DFT results

crystal & system & functional & C_Q(⁶⁹Ga) [MHz] & net spin within the atom's Voronoi cell [electrons] \\
\hline
GaN (gallium nitride) & Rh interstitial (Rh_i), charge +2, spin 1/2, about Cs symmetry, nucleus: Ga with 4 N at 1.82 to 2.11 Å and 1 Rh at 2.30 Å, 2.3 Å from the atom with the most spin, mean of 2 alike & r²SCAN on HSE06 geometries & -65.9 & -0.003 \\